1. cubic ordered Mg₀.₂₅Cd₀.₇₅O (space group Pm3̄m, cubic): SevenNet-l3i5 (machine-learned potential) (remark: doubtful: the cell and its end members may not have kept one structure) formation energy referenced to the Fm3̄m phases of MgO and CdO 95.03 meV per atom